DFT results

At the HSE06 level, ordered K₁.₅Li₀.₅O [#224] (at 16 GPa) shows a calculated smallest direct gap of 3.780 eV.

At the PBEsol level, ordered In₀.₅Ga₀.₅Sb [#156] (+1% [112̄0] uniaxial strain) shows an energy relative to the unstrained cell of 0.596 meV/atom and a uniaxial stress, positive in tension of 0.650 GPa.

At the GFN1-xTB (tight binding) level, ordered Sn₀.₅Ge₀.₃Si₀.₂ [#8] (+1% (001) biaxial strain, out-of-plane dimension fixed) shows an energy relative to the unstrained cell of 2.601 meV/atom and a mean in-plane stress, positive in tension of 1.459 GPa.

At the PBE level, TiNiGe [#62] (at 9 GPa) shows a volume of 13.4 Å³ per atom.

According to PBEsol, ThCu₂ [#191] has a density of states within about 0.2 eV of the Fermi level of 0.687 states/eV per atom, a mean Fermi velocity of 4.190 10⁵ m/s, a shear modulus (Hill average) of 37.53 GPa, a Young's modulus (Hill average) of 100.8 GPa, an elastic constant C11 of 178.2 GPa and an elastic constant C12 of 94.96 GPa.

According to PBE, ordered Ge₁.₅Si₁.₅N₄ [#146] (remark: doubtful) has a formation energy of -0.47 eV per atom.

According to PBEsol, ordered Ge₀.₅Sn₀.₂₅Si₀.₂₅O₂ [#6] (+1% (001) biaxial strain, out-of-plane dimension fixed) has a hole mass (harmonic mean over directions) of 1.356 m_e, an energy relative to the unstrained cell of 3.152 meV/atom and a mean in-plane stress, positive in tension of 5.513 GPa.

At the Stillinger-Weber (force field) level, a sheet of MoSe₂ (in-plane uniaxial ε = +2.4%, ⊥ shortest lattice translation) shows a lowest optical phonon at the zone centre (negative if imaginary) of 166.2 cm⁻¹.